With hybrid DFT (HSE06), we obtain for Mg3ZnO4 (space group Pm-3m) (remark: or more) a min[E_CB2(k) − E_CB1(k)] for k near the CBM (HSE06) of 3 eV.
With DFT (r2SCAN), we obtain for TaNi4PtTe2 (space group I4/mmm) a formation enthalpy of -0.36 eV/atom.
Calculations on TaNbS4 (space group Pm) with r2SCAN+rVV10 yield a shear modulus μ of 32 GPa and a modulus of elasticity in tension of 80 GPa.
With DFT (r2SCAN), we obtain for GdBi11O12(SO3)6 (space group P1) a volume per atom of 14.2 Å3/atom.